DFT results

HSE06+D3(BJ) predicts that interstitial H near the interface of amorphous HfO2 on monolayer WSe2 (0.3 Å into the monolayer WSe2 from interface 2, bonded to 1 O at charge +1, bonded to 1 Se at charge -1, Fermi level at the VBM of monolayer WSe2, against H2 molecules) (remark: one site in one model; not checked against measurements) has a ΔH$_f$ (q = 0) of 1.84 eV and a ΔH$_f$ (q = -1) of 3.07 eV.
r2SCAN ΔSCF on r2SCAN+rVV10 geometries predicts that a surface Hf atom (bonded to 6 O, and to O of the adsorbate; 1.4 Å below the adsorbate-free surface's top heavy atom; one of 3 alike) beside intact adsorbed dicobalt hexacarbonyl tert-butylacetylene on bare monoclinic HfO2(-111) (coverage 0.76 per nm²) (remark: its lab check passed, but had no case like this; at best metastable, as a reacted form is lower; less sure for a transition metal in a compound) has an initial-state contribution to the Hf 4f7/2 core-level shift relative to the substrate peak of 0.08 eV.
r2SCAN+rVV10 gives a T-phase (P42/nmc) HfO$_2$ (101) film with 6 layers of metal ions and vacuum on both sides (indexed with a = 3.6 Å, b = 3.6 Å, c = 5.2 Å, no adsorbates, Dy-doped in the first cation layer, 2 Dy on Hf sites and 1 O vacancy per 45 Å² cell) (remark: not checked against measurements; the doped film is only metastable) a mean change on doping in the bond vectors of cation layer 1, counted from the face near the dopants of 0.40 Å, a mean change on doping in the bond vectors of cation layer 2, counted from the face near the dopants of 0.43 Å, a mean change on doping in the bond vectors of cation layer 3, counted from the face near the dopants of 0.11 Å, a mean change on doping in the bond vectors of cation layer 4, counted from the face near the dopants of 0.04 Å, a mean change on doping in the bond vectors of cation layer 5, counted from the face near the dopants of 0.01 Å and a mean change on doping in the bond vectors of cation layer 6, counted from the face near the dopants of 0.02 Å.
optB88-vdW//rev-vdW-DF2 predicts that the reaction Si3H8* → SiH3SiH2* + SiH3* on Si-terminated IrSi(011) (axes b < a < c) precovered with 4.4 PF3 per nm² (slab area 1.57 × 10⁻¹⁴ cm² per cell) (remark: the same calculation in rev-vdW-DF2 missed its lab check on clean surfaces' barriers; the surface itself rearranges; a bond is so stretched that an adsorbate may be little more than its pieces; an adsorbed state may be short-lived; further bonds break past the saddle) has a reverse activation barrier from the separately adsorbed products of 2.34 eV.
r2SCAN+rVV10 on rescaled rev-vdW-DF2 geometries predicts that substitutional Co replacing one N atom at a depth of 2.1 Å beneath the TiN(100) surface (remark: the same calculation in rev-vdW-DF2 missed its lab check on pure metals; a lower state may have been missed; a lower magnetic state may have been missed) has a substitution energy (Co taken from ferromagnetic solid Co, N returned to gaseous NH3 minus 3/2 H2) of 5.17 eV.
r2SCAN gives an H atom (of a hydroxyl; nearest O at 0.975 and 1.85 Å; its O has Zn at 2.03 Å (which has 4 O), In at 2.22 Å (5 O), Ga at 2.27 Å (5 O)) at interstitial H (charge +1; as a hydroxyl; nearest metals Zn at 2.2 Å, Zn at 2.4 Å, In at 2.6 Å, Zn at 2.6 Å and Ga at 2.9 Å) in amorphous In-Ga-Zn oxide (In:Ga:Zn = 1:3:2) (remark: such values missed their lab check, which had only other elements; a learned potential made the glass) a nuclear quadrupole coupling constant C_Q of ²H of 0.256 MHz and an EFG tensor asymmetry of 0.08.
r2SCAN gives zinc interstitial migration in orthorhombic N2 O1 Si2 in Cmc2$_1$, orthorhombic (path: the lowest for long-range travel along one line, charge +2) (remark: not checked against measurements) a lowest principal value of the migration dipole tensor, P$_{saddle}$ − ⟨P$_{ground}$⟩ with the ground state averaged over its orientations (positive when it dilates the lattice) of 4.4 eV, a ΔP$_2$ (ΔP$_1$ ≤ ΔP$_2$ ≤ ΔP$_3$), principal values of the saddle-point elastic dipole minus the orientation-averaged ground-state dipole, positive = expansive of 8.8 eV and a maximum eigenvalue of the elastic dipole difference P$_{saddle}$ − ⟨P$_{gs}$⟩, with ⟨ ⟩ the average over orientations (positive = expansive) of 15.7 eV.
HSE06 on r2SCAN geometries gives an O atom (bonded to 2 In and 1 Ga; 2.80 Å from the defect) at an O vacancy holding one H (charge -1; as H on metal; the missing O was bonded to 2 In and 2 Zn; nearest metals Zn at 1.9 Å, In at 2.1 Å, Zn at 2.7 Å, In at 3.0 Å and Ga at 3.2 Å) in amorphous In-Ga-Zn oxide (In:Ga:Zn = 1:1:2) (remark: such values missed their lab check; a learned potential made the glass; metals trap two of the electrons, and in HSE06 such forms are almost never as stable as charge +1) a ¹⁷O C_Q of 4.42 MHz.
r2SCAN ΔSCF on r2SCAN+rVV10 geometries predicts that a C atom (bonded to H and 2 C, and to Mo of the surface; C-C 1.44 to 1.47 Å, C-surface Mo 2.17 Å; one of 3 alike) of intact adsorbed NiCp2 on clean (110) surface of molybdenum (θ = 0.89 nm⁻²) (remark: its lab check passed, but had no case like this; partly dissociated, with a bond stretched by over 18%; at best metastable, as a reacted form is lower) has a BE(C 1s) relative to the Fermi edge with single-line experimental calibration of 283.92 eV.
LAK on r2SCAN geometries predicts that an In atom (bonded to 5 O at 2.09 to 2.23 Å) (the lower in coupling of 2 such) in am-In$_2$O$_3$ (defect-free, melt-quenched sample 7) (remark: such values missed their lab check, which had only other elements; a learned potential made the glass) has a quadrupole coupling constant C_Q of ¹¹⁵In of -168 MHz.
RPBE//rev-vdW-DF2 gives the reaction AlCl2* → AlCl* + Cl* on Rh(100) (remark: this method puts whole depositions too far uphill) a reaction energy with each species adsorbed separately of -0.45 eV.
ωB97X-D3(BJ) gives the transition state of the gas-phase ligand exchange Rh(hfac)(CO)2 + AlCl3 → RhCl(CO)2 + Al(hfac)Cl2 (singlet path, step 1 of 2; hfac: hexafluoroacetylacetonate) a r(Rh–O) of the scissile bond of 2.10 Å, a MBO(Rh–O) for the bond broken during the reaction of 0.40, a r(Al–Cl) of the scissile bond of 2.16 Å, a MBO(Al–Cl) for the bond broken during the reaction of 0.94, a distance between the Rh and Cl atoms that become bonded in the reaction of 2.69 Å and a MBO(Rh–Cl) for the bond formed during the reaction of 0.35.